r2SCAN run on added Hf atom in a-W36Si14N50, starting positions at the largest voids, after relaxation, mean over sites (remark: a learned potential made the glass) finished: QB(Hf) at the TS of the lowest-Ea hop = 2.14 e, V_Bader(Hf) at the lowest-barrier saddle point = 12.7 Å^3, Hf magnetic moment at the saddle point of the easiest hop = 0 μ_B, Hf nearest-neighbor distance in the transition state of the easiest hop = 2.07 Å
RPBE//r²SCAN+rVV10 run on bare InAs(110), etch step (*As)(*AsH)(*F)InF2 → the surface without it + InF3(g) (InF3 leaving; once the site has reacted with 3 HF), 1.57 nm² cell (remark: not checked against measurements; it's only for a move to another site) finished: ΔEr for forming the adsorbed products, before they desorb = -0.24 eV
r²SCAN molecular dynamics run on AlN(10-10) with one F on each top Al and one H on each top N, recoil ejection of AlF from the surface, individual trajectory after a 14.74 eV surface-normal kick toward the vacuum on AlF as a whole, linked to the slab by 3 Al–N bonds, its Al located 1.56 Å below the uppermost atom, 0.93 nm² cell at 0 K finished: surface-normal KE of AlF at 6.91 fs = 13.15 eV, surface-normal KE of AlF at 14.17 fs = 10.14 eV, surface-normal KE of AlF at 22.4 fs = 7.14 eV, surface-normal KE of AlF at 32.9 fs = 4.40 eV, surface-normal KE of AlF at 46.4 fs = 2.59 eV, surface-normal KE of AlF at 62.9 fs = 1.43 eV
HSE06-D3(BJ)//r²SCAN+rVV10 run on Si0.5Ge0.5(100)-(2×1), with one H on each dimer atom, etch step H2O2(g) → H2O (near the surface, with no covalent bond to it) + O (on a further Ge and its neighbour Si), with the surface's Ge-Si parted (the first reaction of H2O2 near the Si-Si back bond of (*GeH)(*Si)2SiH), near the site: one Si that starts bonded to Si at 2.35, Ge at 2.38, Ge at 2.40 and Ge at 2.41 Å, 1.22 nm² cell (remark: not checked against measurements; one random arrangement of the alloy) finished: adsorption energy E_ads before reaction (negative = exothermic) = -0.27 eV, reaction energy ΔEr (product relative to isolated reactants) = -1.80 eV